Au8 In1 Pd2 Sn1 (P-1, No. 2) was studied in DFT-r2SCAN, where its average volume per atom equals 17.7 Å³ per atom.

Al1 Ga1 In1 P3 (Cmc21, No. 36) was studied in DFT-r2SCAN, where its E_form equals -0.53 eV/atom.

A Fe dopant on a Ge site (6-fold site) in orthorhombic CaGe2O5 (1 out of 8) was studied in DFT-PBEsol, where its net μ_spin per cell equals 2 μ_B and its maximum spin magnetic moment on a single atom equals 1.603 μ_B.

Within TM, an As dopant on a Te site (site 3 of 5) in triclinic IrTe2 (1 out of 30) is found to have a density of electronic states g(E) within roughly 0.4 eV on either side of the Fermi level of 0.438 states/eV per atom.

A N dopant on an O site in Au1 Bi1 O1 S1 (Cmme, No. 67) (doped with 25% nitrogen) was studied in v2-sregTM, where its density of electronic states g(E) within roughly 0.4 eV on either side of the Fermi level equals 0.217 states/eV per atom.

Pb1 Ta7 W8 (Amm2, No. 38) (dopant pair: middle) was studied in DFT-PBEsol (remark: doubtful), where its defect pairing energy (negative when pairing is favourable) equals -0.137 eV.

A (100)-oriented film of Ge4 Mn1 Se5 (thickness of about 9 Å, with substitution of the outermost Ge by Pb) was studied in DFT-r2SCAN, where its magnetization M equals 0.50 Bohr magnetons per atom.

The (11-20) surface plane of As1 Bi1 Hg1 (R3m, No. 160) (film 4.0 angstroms in thickness) was studied in DFT-PBEsol, where its E_vac − EF equals 4.43 eV.

Within DFT-PBEsol, a (10-10)-oriented film of As1 Pd1 Rh1 (~11 Å thick, indexed on the ordered crystal's axes, outermost Pd replaced by Ni) is found to have an E_vac − EF of 4.79 eV.

A (110) film of KNa2P (about 8 Å thick (on the ordered crystal's own axes)) was studied in PBEsol+D3(BJ) (remark: doubtful: the gap is so narrow that the bands may be crossed or inverted), where its theoretical electronic band gap equals 0.13 eV.

Within PBEsol+SOC, Ta3S5 (P1) is found to have a theoretical gap between the highest occupied and lowest unoccupied levels of 0.000 eV.

The (11-20) surface plane of Br6 Cs2 Ir1 Li1 (P-3m1, No. 164) (film 11.2 angstroms in thickness) was studied in DFT-PBEsol, where its surface energy equals 0.16 J/m^2.

Within GFN1-xTB (tight binding), a neutral Ge vacancy (site 4 of 7) in SnGe11 (R3) (48-atom cell) is found to have a density of electronic states g(E) within roughly 0.4 eV on either side of the Fermi level of 0.234 states/eV per atom.

Ir2 Sc1 Zr1 (P4/mmm, No. 123) was studied in DFT-r2SCAN, where its density of electronic states g(E) within roughly 0.4 eV on either side of the Fermi level equals 0.559 states/eV per atom.

Nb2W2Mo3C7 (P3m1) was studied in DFT-PBEsol, where its elastic stiffness c33 equals 867.0 GPa, its elastic stiffness c44 equals 214.2 GPa and its Poisson's ratio (Hill) equals 0.247.

Within HSEsol, the (100) surface plane of As4 Ge1 Sn1 Zn2 (I-4, No. 82) (film 8.6 angstroms in thickness) (remark: doubtful: it includes the strain energy of another functional's geometry) is found to have a surface energy of 0.96 J/m^2.

P1 Si1 Te2 Y4 (P2/m, No. 10) was studied in HISS, where its density of electronic states g(E) within roughly 0.4 eV on either side of the Fermi level equals 0.237 states/eV per atom.

Within optB88-vdW, a neutral Sn vacancy in Nb4SnC2S (P-6m2) (32-atom cell) is found to have a density of electronic states g(E) within roughly 0.4 eV on either side of the Fermi level of 0.469 states/eV per atom.

A neutral B interstitial in Ir1 Rh1 (P4/mmm, No. 123) (32-atom host supercell) was studied in OFR2, where its density of electronic states g(E) within roughly 0.4 eV on either side of the Fermi level equals 1.155 states/eV per atom.

Within DFT-r2SCAN, a (110) film of YAg2In (about 10 Å thick, with Cd for the outermost Ag) is found to have a density of electronic states g(E) within roughly 0.2 eV on either side of the Fermi level of 0.377 states/eV per atom.

Within MS-PBEl, IrPd3In4 (P4/mmm) is found to have a density of electronic states g(E) within roughly 0.4 eV on either side of the Fermi level of 0.330 states/eV per atom.

Within BEEF-vdW, a neutral vacant Sb site in Ag1 Cs1 K1 Sb1 (P21/m, No. 11) (32-atom host supercell, chemical potentials taken from the elemental phases) (remark: doubtful: it includes the strain energy of another functional's geometry) is found to have a ΔEf of 2.67 eV.

Within DD-RSH-CAM, a Te dopant on a Br site in Br1 Cl2 Rb1 (P63/mmc, No. 194) (1 out of 8) (remark: doubtful) is found to have a theoretical widest gap in the density of states around EF of 3.490 eV.

A Li dopant on a Mg site in Gd3 Mg1 O1 (R-3m, No. 166) (1 out of 6) was studied in DFT-r2SCAN, where its density of electronic states g(E) within roughly 0.4 eV on either side of the Fermi level equals 0.763 states/eV per atom, its spin polarization P close to the Fermi level equals -3.46 %, its net μ_spin per cell equals 0.880 μ_B and its maximum spin magnetic moment on a single atom equals 7.237 μ_B.

Nb5Mo4Co (P4/mmm) was studied in DFT-r2SCAN, where its average volume per atom equals 16.2 Å³ per atom.

Ir6 Mn1 Nb4 Ru1 (C2/m, No. 12) was studied in PET-OMat-S (machine-learned potential), where its Hill shear modulus equals 123.3 GPa, its E_Hill equals 316.9 GPa, its frequency of the highest optical mode at Γ in the computed cell equals 232.8 cm-1, its ΔE_mix vs. Cmmm Nb2RuIr3 and Cmmm Nb2MnIr3 equals 0.125 meV atom⁻¹, its Poisson's ratio (Hill) equals 0.285 and its vL (polycrystal) equals 5.189 km s⁻¹.

The (110) surface plane of Ni1 Rh4 (I4/m, No. 87) (film 12.5 angstroms in thickness) was studied in HSEsol (remark: doubtful: it includes the strain energy of another functional's geometry), where its surface energy equals 2.98 J/m^2.

Within DFT-HSE06, a neutral vacant B site (next to 3 P and 1 Sb) in As1 B4 P1 Sb2 (R3m, No. 160) (32-atom host supercell) is found to have a theoretical widest gap in the density of states around EF of 0.417 eV and a theoretical gap between the highest occupied and lowest unoccupied levels of 0.000 eV.

A neutral H interstitial in Ti1 W1 (R3, No. 146) (32-atom host supercell) was studied in DFT-HSE06 (remark: doubtful: the average over energy may be far from the value at the Fermi level itself, and can even change the other way), where its density of electronic states g(E) within roughly 0.4 eV on either side of the Fermi level equals 0.608 states/eV per atom.

The (110) surface plane of Ga1 Mn2 W1 (Fm-3m, No. 225) (film 8.3 angstroms in thickness) was studied in DFT-r2SCAN (remark: doubtful), where its E_vac − EF equals 4.63 eV.

A S dopant on a Se site in Se1 Ti3 (P1, No. 1) (1 out of 8) was studied in DFT-PBEsol (remark: doubtful: it relaxed to a cell whose proportions differ from the given one's by over 8%), where its substitutional energy equals -0.82 eV.

Within DFT-HSE06, a Ga dopant on a Ni site in 2H-BaNiO3 (P63/mmc, No. 194) (1 out of 6) (remark: doubtful: a missing or small moment may come from starting with too little spin, or none) is found to have a theoretical widest gap in the density of states around EF of 3.163 eV.